When O₂* dissociation to 2 O* on Cu(111) is calculated with rev-vdW-DF2, the breaking O–O bond length in the transition state is 1.74 Å, the absolute value of the transition-state imaginary frequency, frozen slab is 422 1/cm, the net charge on the adsorbate at the saddle point (Bader partitioning) is -1.23 e and the zero-point energy contribution to the forward activation barrier is -0.03 eV.
We ran rev-vdW-DF2 on decomposition of O₂* to 2 O* on Si-terminated Mo₃Si(110) (remark: it probably has a faster way to split) and found that its breaking O–O bond length in the transition state is 1.61 Å, its absolute value of the transition-state imaginary frequency, frozen slab is 444 1/cm, its net charge on the adsorbate at the saddle point (Bader partitioning) is -1.42 e and its zero-point energy contribution to the forward activation barrier is -0.03 eV.